Computed values

crystal & system & theory & remark & result \\
\hline
SiCl$_2$SiCl$_3$* dissociation to SiCl$_3$* + SiCl$_2$* on CoSi$_2$(111)-Si & - & harmonic transition-state theory on r2SCAN+rVV10//rev-vdW-DF2 & the same calculation in rev-vdW-DF2 missed its lab check on barriers & log10 of the forward rate constant in s⁻¹ (200 °C) 6.8; log10 of the forward rate constant in s⁻¹ (300 °C) 7.7; log10 of the forward rate constant in s⁻¹ (400 °C) 8.4; log10 of the backward rate constant in s⁻¹ (300 °C, per site at unit coverages) -0.4 \\
splitting of surface-bound SiH into adsorbed hydrogen and silicon atoms on Ru(10$\bar{1}$1) & - & harmonic transition-state theory on RPBE//rev-vdW-DF2 & the saddle is mainly another motion than the bond's breaking & log10 of the forward rate constant in s⁻¹ (200 °C) 7.4; log10 of the forward rate constant in s⁻¹ (300 °C) 8.4; log10 of the forward rate constant in s⁻¹ (400 °C) 9.1; log10 of the backward rate constant in s⁻¹ (300 °C, per site at unit coverages) 6.3 \\
dissociation of adsorbed Al(N(CH$_3$)$_2$)(Cp) into adsorbed Al(N(CH$_3$)$_2$) and adsorbed Cp on the Al/Ir-terminated IrAl(110) surface & - & harmonic transition-state theory on rev-vdW-DF2 & this method missed its lab check on barriers & log10 of the forward rate constant in s⁻¹ (200 °C) 9.3; log10 of the forward rate constant in s⁻¹ (300 °C) 10.1; log10 of the forward rate constant in s⁻¹ (400 °C) 10.7; log10 of the backward rate constant in s⁻¹ (300 °C, per site at unit coverages) 9.7 \\
the reaction CH2C(CH2)O* → CH2C(CH)O* + H* on Cu(111) & - & harmonic transition-state theory on rev-vdW-DF2 & this method missed its lab check on barriers & log10 of the forward rate constant in s⁻¹ (200 °C) -3.0; log10 of the forward rate constant in s⁻¹ (300 °C) -0.2; log10 of the forward rate constant in s⁻¹ (400 °C) 1.7; log10 of the backward rate constant in s⁻¹ (300 °C, per site at unit coverages) 8.1 \\
reaction Ni(tmeda)Cl* → NiCl* + tmeda* on Ni/Si-terminated NiSi(111) & tmeda: tetramethylethylenediamine & harmonic transition-state theory on optB88-vdW//rev-vdW-DF2 & the same calculation in rev-vdW-DF2 missed its lab check on barriers & log10 of the forward rate constant in s⁻¹ (200 °C) 9.3; log10 of the forward rate constant in s⁻¹ (300 °C) 10.1; log10 of the forward rate constant in s⁻¹ (400 °C) 10.7; log10 of the backward rate constant in s⁻¹ (300 °C, per site at unit coverages) 8.1 \\
surface reaction HfI$_2$(ads) + H(ads) → HfI(ads) + HI(ads) on Si-terminated HfSi(210) (lattice parameters b < c < a) & - & harmonic transition-state theory on RPBE//rev-vdW-DF2 & the saddle is only one stage's, and another may be higher; DFT didn't follow the whole path & log10 of the forward rate constant in s⁻¹ (200 °C, per site at unit coverages) -15.1; log10 of the forward rate constant in s⁻¹ (300 °C, per site at unit coverages) -10.2; log10 of the forward rate constant in s⁻¹ (400 °C, per site at unit coverages) -6.7; log10 of the backward rate constant in s⁻¹ (300 °C, per site at unit coverages) 8.4 \\
the reaction MoCp(NH)* → MoCpN* + H* on Mo/N-terminated β-Mo2N(001) & - & harmonic transition-state theory on rev-vdW-DF2 & this method missed its lab check on barriers & log10 of the forward rate constant in s⁻¹ (200 °C) 2.1; log10 of the forward rate constant in s⁻¹ (300 °C) 4.1; log10 of the forward rate constant in s⁻¹ (400 °C) 5.5; log10 of the backward rate constant in s⁻¹ (300 °C, per site at unit coverages) 5.5 \\
H-transfer step from adsorbed CH$_3$CH$_2$CH$_3$ to the Mo(321) surface, CH$_3$CH$_2$CH$_3$* → CH$_3$CH$_2$CH$_2$* + H* & - & harmonic transition-state theory on optB88-vdW//rev-vdW-DF2 & the same calculation in rev-vdW-DF2 missed its lab check on barriers & log10 of the forward rate constant in s⁻¹ (200 °C) 7.9; log10 of the forward rate constant in s⁻¹ (300 °C) 8.7; log10 of the forward rate constant in s⁻¹ (400 °C) 9.3; log10 of the backward rate constant in s⁻¹ (300 °C, per site at unit coverages) 0.3; log10 of the reaction probability per collision from the gas (300 °C) -3.0 \\
MoI$_2$(ads) → MoI(ads) + I(ads) on Si-terminated tetragonal MoSi$_2$(112) & - & harmonic transition-state theory on optB88-vdW//rev-vdW-DF2 & the same calculation in rev-vdW-DF2 missed its lab check on barriers & log10 of the forward rate constant in s⁻¹ (200 °C) 8.7; log10 of the forward rate constant in s⁻¹ (300 °C) 9.3; log10 of the forward rate constant in s⁻¹ (400 °C) 9.8; log10 of the backward rate constant in s⁻¹ (300 °C, per site at unit coverages) 10.1 \\
Ir(CH$_2$CHCH$_2$)$_2$ + O → Ir(CH$_2$CHCH$_2$)(CH$_2$CHCH) + OH reaction with all species adsorbed on Ir(211) & - & harmonic transition-state theory on r2SCAN+rVV10//rev-vdW-DF2 & the same calculation in rev-vdW-DF2 missed its lab check on barriers & log10 of the forward rate constant in s⁻¹ (200 °C, per site at unit coverages) -3.1; log10 of the forward rate constant in s⁻¹ (300 °C, per site at unit coverages) -0.4; log10 of the forward rate constant in s⁻¹ (400 °C, per site at unit coverages) 1.5; log10 of the backward rate constant in s⁻¹ (300 °C, per site at unit coverages) -2.0 \\
the reaction CH3OH* → CH3O* + H* on Al/Sc-terminated Al3Sc(111) & - & harmonic transition-state theory on r2SCAN+rVV10//rev-vdW-DF2 & the same calculation in rev-vdW-DF2 missed its lab check on barriers & log10 of the forward rate constant in s⁻¹ (200 °C) 7.6; log10 of the forward rate constant in s⁻¹ (300 °C) 8.5; log10 of the forward rate constant in s⁻¹ (400 °C) 9.2; log10 of the backward rate constant in s⁻¹ (300 °C, per site at unit coverages) -3.4; log10 of the reaction probability per collision from the gas (300 °C) 0.0 \\
*CH$_3$O → *CH$_3$ + *O on TaSi$_2$(10$\bar{1}$2) (Si-terminated) & - & harmonic transition-state theory on r2SCAN+rVV10//rev-vdW-DF2 & the same calculation in rev-vdW-DF2 missed its lab check on barriers; a structure isn't fully relaxed; the surface itself rearranges & log10 of the forward rate constant in s⁻¹ (200 °C) 0.0; log10 of the forward rate constant in s⁻¹ (300 °C) 2.4; log10 of the forward rate constant in s⁻¹ (400 °C) 4.1 \\
*CH$_3$NCH$_2$ → *CH$_3$NCH + *H on RuAl(100) (Al-terminated) & - & harmonic transition-state theory on optB88-vdW//rev-vdW-DF2 & the same calculation in rev-vdW-DF2 missed its lab check on barriers & log10 of the forward rate constant in s⁻¹ (200 °C) 9.4; log10 of the forward rate constant in s⁻¹ (300 °C) 10.1; log10 of the forward rate constant in s⁻¹ (400 °C) 10.6; log10 of the backward rate constant in s⁻¹ (300 °C, per site at unit coverages) 9.3; log10 of the reaction probability per collision from the gas (300 °C) 0.0 \\
*CH$_3$C(CH)NCHCHN → *CH$_3$C(C)NCHCHN + *H on the Al/Ni-terminated NiAl(110) facet & - & harmonic transition-state theory on optB88-vdW//rev-vdW-DF2 & the same calculation in rev-vdW-DF2 missed its lab check on barriers & log10 of the forward rate constant in s⁻¹ (200 °C) 5.0; log10 of the forward rate constant in s⁻¹ (300 °C) 6.4; log10 of the forward rate constant in s⁻¹ (400 °C) 7.4; log10 of the backward rate constant in s⁻¹ (300 °C, per site at unit coverages) 8.5 \\
the reaction Al(CH3)ClF* → Al(CH3)Cl* + F* on Al-terminated γ-TiAl(110) & - & harmonic transition-state theory on r2SCAN+rVV10//rev-vdW-DF2 & the same calculation in rev-vdW-DF2 missed its lab check on barriers; the slab's lower magnetic state isn't used & log10 of the forward rate constant in s⁻¹ (200 °C) 6.0; log10 of the forward rate constant in s⁻¹ (300 °C) 7.2; log10 of the forward rate constant in s⁻¹ (400 °C) 8.1; log10 of the backward rate constant in s⁻¹ (300 °C, per site at unit coverages) 10.9; log10 of the reaction probability per collision from the gas (300 °C) 0.0 \\
the reaction SiCH3* → CH3* + Si* on Si-terminated C54-TiSi2(111) & - & harmonic transition-state theory on RPBE//rev-vdW-DF2 & the surface itself rearranges & log10 of the forward rate constant in s⁻¹ (200 °C) -0.7; log10 of the forward rate constant in s⁻¹ (300 °C) 1.6; log10 of the forward rate constant in s⁻¹ (400 °C) 3.2; log10 of the backward rate constant in s⁻¹ (300 °C, per site at unit coverages) 5.1 \\
NH$_2$N* → NH$_2$* + N* on ε-TaN(10$\bar{1}$1) (N-terminated) & - & harmonic transition-state theory on optB88-vdW//rev-vdW-DF2 & the same calculation in rev-vdW-DF2 missed its lab check on barriers & log10 of the forward rate constant in s⁻¹ (200 °C) 10.0; log10 of the forward rate constant in s⁻¹ (300 °C) 10.6; log10 of the forward rate constant in s⁻¹ (400 °C) 11.1; log10 of the backward rate constant in s⁻¹ (300 °C, per site at unit coverages) -10.0 \\
*AlH$_3$Cl → *AlH$_3$ + *Cl on Al$_3$Ta(110) (Al-terminated) & - & harmonic transition-state theory on optB88-vdW//rev-vdW-DF2 & the same calculation in rev-vdW-DF2 missed its lab check on barriers & log10 of the forward rate constant in s⁻¹ (200 °C) 11.9; log10 of the forward rate constant in s⁻¹ (300 °C) 12.2; log10 of the forward rate constant in s⁻¹ (400 °C) 12.3; log10 of the backward rate constant in s⁻¹ (300 °C, per site at unit coverages) 11.2 \\
surface reaction cyclo[CH(SiH)CHCHCHCH]* → cyclo[CH(Si)CHCHCHCH]* + H* over the Si-terminated (110) plane of Mo$_3$Si & - & harmonic transition-state theory on rev-vdW-DF2 & this method missed its lab check on barriers & log10 of the forward rate constant in s⁻¹ (200 °C) 10.7; log10 of the forward rate constant in s⁻¹ (300 °C) 11.1; log10 of the forward rate constant in s⁻¹ (400 °C) 11.5 \\
reaction Rh(Cp)* → Rh* + (Cp)* on Rh(111) precovered with 7.9 CO per nm² & 1.01 nm² cell & harmonic transition-state theory on rev-vdW-DF2 & this method missed its lab check on clean surfaces' barriers; a lower path may have been missed; DFT didn't follow the whole path & log10 of the forward rate constant in s⁻¹ (200 °C) -5.9; log10 of the forward rate constant in s⁻¹ (300 °C) -2.9; log10 of the forward rate constant in s⁻¹ (400 °C) -0.8; log10 of the backward rate constant in s⁻¹ (300 °C, per site at unit coverages) 4.1 \\
formation of SiI$_3$* and dmap* from SiI$_3$OCH(CH$_2$N(CH$_3$)$_2$)(CH$_3$)* on the Si-terminated (111) facet of NiSi$_2$ & dmap: 1-dimethylamino-2-propoxide & harmonic transition-state theory on optB88-vdW//rev-vdW-DF2 & the same calculation in rev-vdW-DF2 missed its lab check on barriers; only an estimate, as no saddle converged & log10 of the forward rate constant in s⁻¹ (200 °C) 12.1; log10 of the forward rate constant in s⁻¹ (300 °C) 12.3; log10 of the forward rate constant in s⁻¹ (400 °C) 12.4; log10 of the backward rate constant in s⁻¹ (300 °C, per site at unit coverages) 3.0; log10 of the reaction probability per collision from the gas (300 °C) 0.0 \\
the reaction HCHO* → CH2* + O* on Si-terminated NbSi2(10-12) & - & harmonic transition-state theory on rev-vdW-DF2 & this method missed its lab check on barriers; the surface itself rearranges & log10 of the forward rate constant in s⁻¹ (200 °C) 5.0; log10 of the forward rate constant in s⁻¹ (300 °C) 6.5; log10 of the forward rate constant in s⁻¹ (400 °C) 7.6; log10 of the backward rate constant in s⁻¹ (300 °C, per site at unit coverages) -6.7; log10 of the reaction probability per collision from the gas (300 °C) 0.0 \\
*CH$_3$O → *CH$_3$ + *O on the Co/Si-terminated CoSi(100) facet & - & harmonic transition-state theory on r2SCAN+rVV10//rev-vdW-DF2 & the same calculation in rev-vdW-DF2 missed its lab check on barriers; the energy of spin polarization is rev-vdW-DF2's; the slab's lower magnetic state isn't used & log10 of the forward rate constant in s⁻¹ (200 °C) -3.0; log10 of the forward rate constant in s⁻¹ (300 °C) -0.2; log10 of the forward rate constant in s⁻¹ (400 °C) 1.8 \\
H atom transfer from adsorbed CH$_3$CHCH to the Al-terminated θ-CuAl$_2$(001) surface, leaving CH$_3$CHC* & - & harmonic transition-state theory on RPBE//rev-vdW-DF2 & - & log10 of the forward rate constant in s⁻¹ (200 °C) 2.5; log10 of the forward rate constant in s⁻¹ (300 °C) 4.5; log10 of the forward rate constant in s⁻¹ (400 °C) 5.8; log10 of the backward rate constant in s⁻¹ (300 °C, per site at unit coverages) 8.8 \\